When an O atom (of a hydroxyl; neighbours Zn at 1.97 Å (which has 4 O), In at 2.12 Å (4 O), In at 2.49 Å (6 O); H at 0.975 Å; 0.97 Å from the defect) at interstitial H (charge +1; as a hydroxyl; nearest metals Zn at 2.4 Å, In at 2.6 Å, In at 2.9 Å, In at 3.1 Å and Ga at 3.2 Å) in amorphous InGaZnO4 with a low mass density of 5.24 g cm⁻³ (spectral broadening 1 eV, measured ZnO peak used as the energy calibration standard) is calculated with r²SCAN with a full core hole (remark: such values missed their lab check; a learned potential made the glass), the O K-edge absorption threshold (taken at a cross-section of 0.25 Mb) is 533.50 eV, the intensity-weighted mean energy of the O K-edge absorption (528–548 eV) is 539.25 eV, the 1st peak energy in O K-XANES (of 2 peaks) is 536.0 eV and the position of the 2nd of 2 oxygen K-edge absorption peaks is 541.1 eV.

When the transformation of SiH(CH3)3 plus HF into SiF(CH3)3 plus H2 under aqueous conditions (1 mol dm⁻³ in pure water, undissociated forms, no explicit solvent) is calculated with ωB97M-V/C-PCM//B3LYP-D4 (remark: checked against only a few measurements), the ΔrG(25 °C) is -126.5 kJ/mol.

When aqueous Ta-O scission with NH3 as the etching species (TaO(OH)2-OTaO(OH)2 cluster for Ta2O5) (extra explicit waters: 3, etchant: 1 M, path: new group binds to the metal first) is calculated with ωB97M-V/SMD//B3LYP-D4 (remark: this method missed its lab check; includes the metal's uptake of water; the metal may hold too few waters; forms with a further bridge, which can be much lower, were left out), the electronic energy change from the isolated reactants to the first TS (tantalum–nitrogen bond formation and hydrogen transfer) is -115.0 kJ/mol and the electronic energy ΔE of the second TS (rupture of the Ta–O bond) measured from the separated reactants is -118.4 kJ/mol.

We ran HSE06-D3(BJ)//r²SCAN+rVV10 on the reaction Zn-O-H* + Sn(NMe2)4 → Zn-O-Sn(NMe2)3* + HNMe2 (next cycle's ligand exchange; following O-H* + ZnMe2 → O-ZnMe* + CH4 and then O-ZnMe* + H2O → O-Zn(OH)* + CH4; the grafted Zn is bonded to one O and one OH of the surface) on α-cristobalite SiO2(101) surface with 4.9 single silanol groups/nm² (in-plane supercell area of 1.63 nm²) and found that its energy of the slab's lowest unoccupied state relative to the vacuum level after reaction and removal of any gas-phase product is -1.09 eV.

We ran transition-state theory on r²SCAN+rVV10 on an isolated Ga adatom on H-terminated Si(100)-(2×1) (one H per dimer atom) (remark: this method missed its lab check on barriers) and found that its single-path hopping rate in the second most favourable direction at 25 °C is 4.4e+07 s⁻¹, its single-path hopping rate in the second most favourable direction at 100 °C is 3.6e+08 s⁻¹, its single-path hopping rate in the second most favourable direction at 250 °C is 3.9e+09 s⁻¹ and its single-path hopping rate in the second most favourable direction at 400 °C is 1.5e+10 s⁻¹.

When the oxidation reaction of Ge(SiH3)2(OH)-SiH3 (cluster representation of SiGe) at its Ge–Si bond with the aqueous H2O2/F⁻ system (nonconcerted oxidation, 3 additional explicit H₂O, 1 M preformed etchant complex) is calculated with ωB97M-V/C-PCM//B3LYP-D4 (remark: this method missed its lab check), the Gibbs energy of the fourth intermediate relative to the separated reactants (with the bond broken and nothing in its place, 25 °C) is 23.7 kJ/mol, the Gibbs energy of the fifth transition state relative to the separated reactants (Ge-O forms, O-O breaks and 3 H transfers, 25 °C) is 58.2 kJ/mol and the Gibbs free energy of the product complex relative to the separated reactants at 25 °C is -424.8 kJ/mol.

When Ti-site Os in antiferrodistortive SrTiO3 (charge -1, spin 1/2, about C4h symmetry, nucleus: Os with 6 O at 1.99 to 2.02 Å, part of the defect and with the most spin) is calculated with DD-PBE0 on HSE06 geometries (remark: some of the distortion may be the host's own), the Voronoi atomic spin population ρ is 0.750 electrons.

We ran ωB97X-D3(BJ) on the gas-phase formation of SnCl2I2 and HCl from SnCl3I and HI by protonolysis and found that its 298 K reaction entropy at 1 bar is -1.1 J/(mol K) and its reaction zero-point energy change ΔE_ZPE is 2.1 kJ/mol.

When one impact of a neutral 5 eV Cl atom on free-standing SLG (incident along the normal, aimed at a point 0.1 Å from the highest C atom, on a line that passes 0.10 Å from C at the top and 1.36 Å from C at the top, slab at 0 K, depths below the host's highest atom, negative above it) is calculated with r²SCAN molecular dynamics (remark: one trajectory, not a mean), the instantaneous separation r between the projectile and its nearest neighbour at 104.2 fs is 3.73 Å.

We ran r²SCAN+rVV10 on Zn,W co-doped antipolar orthorhombic Pbca ZrO2 with 6.25% Zn and 6.25% W on the cation sites (zero external stress, random alloy modelled by one Zr28Zn2W2O64 SQS) (remark: not checked against measurements) and found that its energy relative to the polar orthorhombic Pca2_1 phase is -6.1 meV per formula unit.

We ran B3LYP-D4/C-PCM with no outer waters on aqueous-phase [WO(C6H4O2)(C6H5O2)2] (distorted octahedral, singlet, ligand bound by 4 phenolic O and 1 phenolic OH, protonated at coordinated phenolic O and phenolic O; ligand, in any protonation state: catecholate) and found that its highest ν_harm is 3752 cm^-1.

When MoF6 adsorption on GaN(0001) covered by NH2 on 0.75 and NH3 on 0.25 of the top Ga atoms (molecularly adsorbed at 0.95 per nm²) is calculated with r²SCAN+rVV10 (remark: the gap nearly closes, so it's sensitive to the cell and method; the slab has an unscreened polarization field), the total Bader charge summed over the adsorbate atoms, net of nuclear charge is -0.30 e, the vacuum-level change caused by the adsorbate is 0.96 eV and the adsorbate magnetic moment, Hirshfeld spin analysis, magnitude is 0.29 Bohr magnetons.

We ran DD-r²SCAN on O-site C neighboring Al-site Zr in alpha-Al2O3 (space group R-3c) (lowest-energy structure taken separately for each charge) (remark: not checked against measurements) and found that its lowest principal value of the elastic dipole tensor for q = -1, EF = E_VBM (positive = expansive) is 20.0 eV, its median eigenvalue of Pij for q = -1 and EF = Ev (positive = lattice expansion) is 34.4 eV and its largest elastic dipole eigenvalue at charge -1, Fermi energy at the valence-band maximum (positive if the lattice expands) is 37.5 eV.

We ran r2SCAN meta-GGA on C-site Cl neighboring Si-site P in 4H-SiC (4H host, complex of charge 0 spanning the C site (4 Si atoms 1.88–1.90 Å away) and the Si site (4 C atoms 1.89–1.90 Å away)) and found that its avg. Bader charge (3 C sites, 2.2 Å from defect center) is -2.49 e, its avg. Bader charge (2 Si sites, 2.9 Å from defect center) is 2.73 e, its QTAIM charge of a single Si atom 3.3 Å away from the defect centre is 1.94 e, its avg. Bader charge (4 C sites, 3.4 Å from defect center) is -2.74 e, its avg. Bader charge (3 Si sites, 3.6 Å from defect center) is 2.73 e and its avg. Bader charge (3 C sites, 4.1 Å from defect center) is -2.73 e.

When Hf-site Ca neighboring Hf-site W in m-HfO2 (charge -2, spin 1, about C1 symmetry, nucleus: W with 7 O at 1.97 to 2.21 Å, part of the defect and with the most spin) is calculated with HSE06 hybrid DFT (remark: transition-metal guests' couplings missed their lab check; much of the isotropic part may be the PAW potential's error; the PAW potential made test molecules' isotropic parts too large; the orbital term is left out, and may be large; the isotropic part lacks core polarization; in a test radical the isotropic part was over 25% off the all-electron value), the isotropic component of the ¹⁸³W hyperfine interaction is -178 MHz.

When a bilayer of ZrSSe (S-Zr-Se from the bottom) sliding from AbC AbC to AbC BcA stacking (site order: bottom to top, uppercase = anion) is calculated with DFT-LDA (remark: not checked against measurements), the cell parameter a (kept at the isolated-layer value) is 3.657 Å, the change in the electrostatic potential jump, upper minus lower vacuum is -79.9 mV, the switchable 2D polarisation (half the magnitude of the change in vertical dipole per unit area) is 0.354 pC/m, the sliding energy barrier from AbC AbC stacking is 45.41 meV per unit cell, the interlayer sliding barrier per area (AbC AbC start) is 3.920 meV/Å² and the barrier to interlayer sliding from the AbC BcA stacking order is 0.69 meV per unit cell.

We ran r²SCAN ΔSCF on r²SCAN+rVV10 geometries on a surface O atom (bonded to H and Zn, and to Hf of the adsorbate; accepting an H bond from O; 0.1 Å above the adsorbate-free surface's top heavy atom) beside the adsorbed product of the step O-H* + Hf(NEtMe)4 → O-Hf(NEtMe)3* + HNEtMe on hydroxylated wurtzite ZnO(10-10), with 3.0 terminal OH, 3.0 bridging OH and 3.0 H2O per nm² (coverage 0.75 per nm²) (remark: its lab check passed, but had no case like this; the product may have lower forms) and found that its O 1s BE (vs. E_vac of the adsorbate-free surface, one-point calibration to experiment) is 536.47 eV, its O 1s binding energy shift relative to the substrate peak is 1.51 eV, its initial-state contribution to the O 1s core-level shift relative to the substrate peak is 0.47 eV and its final-state (screening) contribution to the O 1s binding energy shift from the substrate line is 1.04 eV.

When H loss from SiH3Cl* to form SiH2Cl* and H* on the Si-terminated (111) facet of C54-type TiSi2 already bearing 8.8 Br adatoms per nm² (in-plane cell area 1.36 nm²) is calculated with optB88-vdW//rev-vdW-DF2 (remark: the same calculation in rev-vdW-DF2 missed its lab check on clean surfaces' barriers; the layer has a lower arrangement that the search missed; the barrier may be too high, as the path starts above the reactants' lowest state; the surface itself rearranges; counts from the reactant's rearranged layer; the top may be too high, as its layer is in a higher form than the reactant's; the search may have missed a lower arrangement of the layer; may include a further rebuilding of the surface; the layer is metastable), the saddle-point energy with respect to the gaseous reactant is 1.64 eV.

When wurtzite AlN co-doped with Mg (8.33% of cation sites) and Hf (8.33% of cation sites) ((0001) film, εxx = εyy = +1%, single SQS cell (Al40Mg4Hf4N48), lowest unconstrained switching pathway found, 48 f.u. switched) is calculated with DFT-LDA (remark: not checked against measurements), the ΔEsw (switching barrier) is 76.1 meV per formula unit.

When gaseous GaF2Br (name: bromodifluorogallium) is calculated with binary-encounter-Bethe (BEB) theory on G0W0 levels//ωB97X-D3(BJ) (remark: not checked against measurements), the electron energy at the peak of the ionisation cross section is 92 eV.

We ran r²SCAN+rVV10//rev-vdW-DF2 on CH3CHOH on Mo(110) with 1.7 preadsorbed C6H6 per nm² (in-plane cell area 1.75 nm²) (remark: the same calculation in rev-vdW-DF2 missed its lab check on clean surfaces; the clean surface's cell may differ in width) and found that its change in adsorption energy relative to the clean surface (positive = weaker binding) is 0.28 eV.

When a C atom (bonded to 3 H and O; one of 4 alike) of intact adsorbed Hf(OMe)4 on β-Si3N4 (0001) surface holding 6.0 F atoms and 6.0 NH species per nm² (θ = 0.67 nm⁻²) is calculated with PBEsol ΔSCF on r²SCAN+rVV10 geometries (remark: its lab check passed, but had no case like this; at best metastable, as a reacted form is lower), the C 1s BE (vs. E_vac of the adsorbate-free surface, one-point calibration to experiment) is 291.21 eV.

When the etch step *RuF2 + *F → RuF3(g) (the Ru is an adatom, and takes F from the terrace) on (110) surface of RuAl with 4.0 terrace F per nm² (surface area of 1.00 nm² per cell) is calculated with r²SCAN+rVV10 (remark: r2SCAN+rVV10's magnetism here may be an artefact), the transition-state Bader charge of the reacting Al atom is 1.95 e and the transition-state Bader charge of the reacting F atom is -0.70 e.

When Al(CH3)2Cl* ⟶ Al(CH3)Cl* + CH3* on Al/Ni-terminated NiAl(110) with an iPr-amd areal density of 1.2 per nm² (1.64 nm² cell, iPr-amd: N,N'-diisopropylacetamidinate) is calculated with RPBE//rev-vdW-DF2 (remark: the barrier may be too high, as the path starts above the reactants' lowest state; the saddle has no imaginary mode on a rigid slab), the saddle-point energy with respect to the gaseous reactant is 1.46 eV.

When vacancy-mediated Cr diffusion in NiSi2 (space group Fm-3m) (substitutional on the Ni site, paired with V_Ni) is calculated with PBEsol on r²SCAN geometries (remark: not checked against measurements; activation energies built on it missed their lab check), the migration barrier in all three dimensions is 3.78 eV and the highest saddle-point energy for solute jumps, relative to the most stable solute–vacancy pair is 3.78 eV.

When B bound to the N vacancy in TiAlN2 (space group I41/amd) (3 Ti and 3 Al around the boron atom) is calculated with RPBE on rescaled r²SCAN geometries (remark: not checked against measurements), the interstitial B–vacancy binding energy without zero-point correction (positive = attractive) is 5.18 eV and the B–vacancy binding energy (relative to interstitial B, positive for attraction, with r2SCAN ZPE correction) is 5.19 eV.

We ran r2SCAN meta-GGA on a Ga atom (neighbours O at 1.80, 1.83 and 1.89 Å; H at 1.65 Å; nearest metal Zn at 3.11 Å; 1.65 Å from the defect) at an O vacancy holding one H (charge -1; as H on metal; the missing O was bonded to 2 Ga and 2 Zn; nearest metals Ga at 1.7 Å, Zn at 2.1 Å, Ga at 2.3 Å, Zn at 2.4 Å and Zn at 2.8 Å) in non-crystalline Ga-Zn oxide of metal composition Ga:Zn = 1:1 (remark: such values missed their lab check; a learned potential made the glass; it may ionize in a larger cell; metals trap two of the electrons) and found that its NQCC C_Q for Ga-71 is 18.0 MHz and its asymmetry parameter of the nuclear quadrupole interaction is 0.66.

We ran r2SCAN meta-GGA on S-site P in zinc blende ZnS (space group F-43m) (charge +3, atom: P with 2 S at 2.17 to 2.18 Å and 2 Zn at 2.35 to 2.47 Å, part of the defect) and found that its ground-state partial charge on phosphorus from Bader analysis is 0.18 e.

We ran r2SCAN meta-GGA on an O atom (bonded to 2 In and 2 Zn; 2.90 Å from the defect) at an O vacancy holding two H (charge 0; as two H on metals; the missing O was bonded to 1 In and 2 Zn; nearest metals Zn at 1.9 Å, In at 2.1 Å, Zn at 2.1 Å, Zn at 2.8 Å and Zn at 3.0 Å) in amorphous mixed oxide of indium, gallium and zinc in the atomic proportions 5:1:6 (remark: not checked against measurements; a learned potential made the glass; includes a lasting rearrangement of the glass; with the core hole its sign may differ) and found that its O 1s binding energy shift without final-state effects, relative to the O average in the defect-free film is 0.34 eV and its initial-state chemical shift of the O 1s XPS binding energy from the same atom's defect-free value is 0.01 eV.

We ran RPBE//rev-vdW-DF2 on an adlayer of Cp on Al/Cu-terminated θ-CuAl2(101) (in-plane cell area 1.88 nm²) (remark: not checked against measurements; the surface itself rearranges) and found that its E_form per adsorbate (mean, 3.7 nm⁻², reference states CH4(g), H2(g)) is 7.02 eV.

We ran RPBE+D4 on Co dopant at the coincidence-site-lattice interface between Rh(111) and two stacked graphene sheets (one solute atom per 0.81 nm², matched at 13:16 surface cells, rotated by 13.9°, graphene strained by -1.6% and -1.6%) (remark: the same calculation in r2SCAN missed its lab check; an idealized interface, with no sites tried inside the graphene; its dispersion energy is unsure; its electronic state is unsure) and found that its change in ideal cleavage energy per impurity atom with the impurity staying on graphene (Rice–Wang, negative if weakening) is 4.59 eV.

We ran PBE0-D3(BJ)//ωB97X-D3(BJ) on the gas-phase protolysis Ti(CH3)2Cp2 + HCl → Ti(CH3)Cp2Cl + CH4 (remark: the same calculation in ωB97M-V missed its lab check on transition metals' reaction enthalpies) and found that its molar reaction enthalpy ΔrH at T = 298 K is -189.1 kJ/mol.